AgAu4Zn (C2/m, monoclinic) / DFT-r2SCAN / DOS at E_F: 0.26 per eV per atom
Y2PtAl6Ge4 (R-3m, rhombohedral) / DFT-r2SCAN / DOS at E_F: 0.20 per eV per atom
Sc3MgZr2 (P4/mmm, tetragonal) / DFT-r2SCAN / DOS at E_F: 1.11 per eV per atom
Ba2Sr3As3 (P63/mcm) / r²SCAN+rVV10 / DOS at E_F: 0.096 per eV per atom
ordered ScIrGa0.5Al1.5 (Cm, monoclinic) / DFT-r2SCAN / DOS at E_F: 0.55 per eV per atom
Y2Pd3AuGa4 (P-4m2, tetragonal) / DFT-r2SCAN / DOS at E_F: 0.54 per eV per atom
SrMg6Cu6 (Immm, orthorhombic) / DFT-r2SCAN / DOS at E_F: 0.42 per eV per atom
Au4GaSnSb2 (I4/mmm, tetragonal) / DFT-r2SCAN / DOS at E_F: 0.40 per eV per atom
CoGe (P63/mmc, hexagonal) / DFT-r2SCAN / DOS at E_F: 0.54 per eV per atom
CoPd2Ag (R-3m, rhombohedral) / DFT-r2SCAN / DOS at E_F: 0.79 per eV per atom
Zr2NbRu5Si2 (P4/mbm, tetragonal) / DFT-r2SCAN / DOS at E_F: 0.46 per eV per atom
Zr6Pd16Al7 (Fm-3m, cubic) / DFT-r2SCAN / DOS at E_F: 0.52 per eV per atom
NbFeRh6 (P4/mmm, tetragonal) / DFT-r2SCAN / DOS at E_F: 0.63 per eV per atom
Rb2Mg5Tl3 (I4/mmm) / DFT-r2SCAN / DOS at E_F: 0.51 per eV per atom
CuInSn (F-43m, cubic) / DFT-r2SCAN / DOS at E_F: 0.34 per eV per atom
Y4ZnS3 (I4/mmm) / DFT-r2SCAN / DOS at E_F: 0.31 per eV per atom